Simulation summary

Formula; Case; Theory; Remark; Result
Mo(110) (clean surface); "tricarbonyl(cycloheptatriene)molybdenum adsorbed on a full inhibitor layer of trimethoxy(propyl)silane (bound by Si(nPr)(OMe)3 → SiC5H13O2* + CH2O* + ½ H2; 2.0 per nm²), less one molecule per cell,, slab cell with a surface area of 1.54 nm²"; transition-state theory on rev-vdW-DF2//r2SCAN+rVV10; "not checked against measurements; a structure isn't fully relaxed; with estimated vibrations"; "Arrhenius E_des for intact molecular desorption at 250 °C 2.16 eV; log10 of the rate coefficient for molecular desorption in s⁻¹ at 150 °C -4.4; log10 of the rate coefficient for molecular desorption in s⁻¹ at 250 °C 0.6; log10 of the rate coefficient for molecular desorption in s⁻¹ at 350 °C 3.9"
fluorinated β-Ga2O3(010), with 11.6 F per nm²; reaction Ga* + 3 F* + 3 SiCl4(g) → Ga vacancy + GaCl3(g) + 3 SiFCl3(g) at a top Ga atom (originally bonded to 3 F and 2 O), 1.37 nm² cell; RPBE//r2SCAN+rVV10; "r2SCAN+rVV10 missed its lab check on which materials etch; the surface is metastable, as it has a lower form"; energy of the overall reaction per atom removed -0.26 eV
a-InGaZnO₄ (cooling rate 270 K/ps); hydroxyl's O at interstitial H (charge +1); r2SCAN with a full core hole; "such values missed their lab check; a learned potential made the glass; some sites include a lasting rearrangement of the glass"; "onset energy E_onset of the O K absorption edge at 0.25 Mb (average of 16 site values, 1 eV broadening, calibrated against the measured ZnO peak) 533.56 eV; photon energy at which the O K-edge absorption cross-section rises to 0.25 Mb (lowest of 16 sites, 1 eV broadening, calibrated on the experimental ZnO peak) 532.70 eV; highest site-resolved O K-edge NEXAFS onset (16 sites, threshold of 0.25 Mb, spectra broadened by 1 eV and calibrated to the experimental peak of ZnO) 534.27 eV; 1σ dispersion in the onset position of the oxygen K absorption edge over 16 sites 0.42 eV; O K-edge XANES onset at 0.25 Mb (mean of the 3 sites with 2 In and 1 Zn nearest neighbours, broadened by 1 eV, energy scale aligned to the measured ZnO peak) 533.32 eV; O K-edge XANES onset at 0.25 Mb (mean of the 3 sites with 1 In and 1 Ga nearest neighbours, broadened by 1 eV, energy scale aligned to the measured ZnO peak) 533.57 eV"
HfCp2Cl2 adsorbed on Ru(0001), with a quarter layer of O in hcp hollows (2×2); coverage 0.99 per nm², intact; r2SCAN+rVV10; not checked against measurements; adsorption energy, negative when adsorption is favourable -2.36 eV